Simulation summary

In6Al [C2/m], (100) surface, 17.5 Å film by PBE → work function 3.87 eV